Simulation summary

BEEF-vdW gives Au₃Ga₃SSe₅ [#8] (constrained to the In₃Ga₃SSe₅ lattice) a calculated band gap of 0.0 eV. PBEsol predicts that VAg [#129] (constrained to the TiAg lattice) has a density of states within about 0.2 eV of the Fermi level of 1.128 states/eV per atom, a spin polarisation near the Fermi level of 48.76 % and a largest spin moment on one atom of 0.839 μB. PBEsol+D3(BJ) predicts that BaGaPO [P3m1] (remark: doubtful) has a hole mass (harmonic mean over directions) of 0.242 m_e. HSE06 gives Ta₂Si [#164] (under biaxial strain of -1% in the (101̄0) plane) a volume of 17 Å³ per atom. PET-OMAD-S+D3(BJ) (machine-learned potential) gives In₂Ga₂AlSb₅ [#44] a formation energy of 0.0 eV per atom. HSE06 gives W3Ir5 [Amm2] a formation energy of -0.4 eV per atom. PBEsol gives Y2Ir2In [Immm] an elastic Debye temperature of 236.8 K. HSE06 gives MAX-phase Ti₂AlN (under uniaxial strain of +2% in the [11̄00] direction) a density of states within about 0.2 eV of the Fermi level of 0.355 states/eV per atom, an energy relative to the unstrained cell of 4.975 meV/atom and a uniaxial stress, positive in tension of 6.085 GPa. PBEsol predicts that LiCa₂AlO₄ [#121] (remark: doubtful) has a hole mass (harmonic mean over directions) of 6.053 m_e. LDA gives Zr2Co2Cu [Immm] a density of states within about 0.2 eV of the Fermi level of 0.926 states/eV per atom. HSE03 gives V2Si [I4/mcm] an elastic constant C33 of 355.7 GPa, an elastic constant C44 of 101.7 GPa, a Poisson's ratio (Hill average) of 0.295, a longitudinal speed of sound in a polycrystal of 7.788 km/s, a transverse speed of sound in a polycrystal of 4.202 km/s and an elastic Debye temperature of 594.5 K. r2SCAN predicts that AgZn₂AlTe₄ [#121] has a lowest optical phonon at the zone centre (negative if imaginary) of 43.67 cm⁻¹, a mean electronic relative permittivity of 7.815 and a long-wavelength refractive index (mean over directions) of 2.796. rSCAN gives In₂Al₂NAs₃ [#38] a calculated band gap of 0.0 eV. HSE06 predicts that Cs₂H₂S [#139] has a calculated smallest direct gap of 3.727 eV. PET-OMat-S+D3(BJ) (machine-learned potential) gives BiN [C2/m] a volume of 33 Å³ per atom. PBEsol+SOC gives LiFeCl₄ [#82] a largest spin moment on one atom of 3.740 μB and a largest orbital moment on one atom, in size of 0.030 μB.